First-principles data

DFT (r2SCAN) gives Rb₃PaU₂O₉ (P-3m1) a mean Bader atomic volume of rubidium of 22.3 Å3, a mean Bader atomic volume of protactinium of 15.7 Å3, a mean Bader atomic volume of uranium of 15.4 Å3 and a mean Bader atomic volume of oxygen of 14.8 Å3.
DFT (r2SCAN) gives Sr₆Ag₃Zn (P2₁/m) a mean Bader atomic volume of strontium of 28.6 Å3, a mean Bader atomic volume of silver of 51.6 Å3 and a mean Bader atomic volume of zinc of 46.4 Å3.
r2SCAN+rVV10 predicts that ordered LaSe₀.₇₅S₀.₂₅ (Cmmm) has a mean Bader atomic volume of lanthanum of 23.3 Å3, a mean Bader atomic volume of selenium of 32.5 Å3 and a mean Bader atomic volume of sulfur of 28.4 Å3.
DFT (r2SCAN) gives K₂U₃Te₄O₁₈ (P-1) a mean Bader atomic volume of potassium of 19.4 Å3, a mean Bader atomic volume of uranium of 14.4 Å3, a mean Bader atomic volume of tellurium of 18.4 Å3 and a mean Bader atomic volume of oxygen of 15.4 Å3.
DFT (r2SCAN) gives ZrTiIr₂Bi₂ (Pm) a mean Bader atomic volume of zirconium of 14.9 Å3, a mean Bader atomic volume of titanium of 11.6 Å3, a mean Bader atomic volume of iridium of 25.8 Å3 and a mean Bader atomic volume of bismuth of 25.2 Å3.
DFT (r2SCAN) gives Sc₃ZrCu₈ (P3m1) a mean Bader atomic volume of scandium of 11.5 Å3, a mean Bader atomic volume of zirconium of 15.6 Å3 and a mean Bader atomic volume of copper of 15.9 Å3.
r2SCAN+rVV10 gives Hg₂AsCl₂ (C2/m) a mean Bader atomic volume of mercury of 24.9 Å3, a mean Bader atomic volume of arsenic of 22.2 Å3 and a mean Bader atomic volume of chlorine of 27.4 Å3.
DFT (r2SCAN) predicts that SrMg₂Cu (Cmcm) has a mean Bader atomic volume of strontium of 22.5 Å3, a mean Bader atomic volume of magnesium of 17.1 Å3 and a mean Bader atomic volume of copper of 44.1 Å3.
DFT (r2SCAN) gives NbPd₆Zn (P4/mmm) a mean Bader atomic volume of niobium of 12.4 Å3, a mean Bader atomic volume of palladium of 15.9 Å3 and a mean Bader atomic volume of zinc of 11.7 Å3.
DFT (r2SCAN) predicts that Sr₄Hf₃TiO₁₂ (P-1) has a mean Bader atomic volume of strontium of 16.1 Å3, a mean Bader atomic volume of hafnium of 9.7 Å3, a mean Bader atomic volume of titanium of 6.9 Å3 and a mean Bader atomic volume of oxygen of 13.7 Å3.
DFT (r2SCAN) predicts that ZnMn₄S₈ (F-43m) has a mean Bader atomic volume of zinc of 13.3 Å3, a mean Bader atomic volume of manganese of 9.5 Å3 and a mean Bader atomic volume of sulfur of 23.9 Å3.
r2SCAN+U predicts that LiTlPuCl₅ (C2/c) has a mean Bader atomic volume of lithium of 3.8 Å3, a mean Bader atomic volume of thallium of 34.8 Å3, a mean Bader atomic volume of plutonium of 20.5 Å3 and a mean Bader atomic volume of chlorine of 36.2 Å3.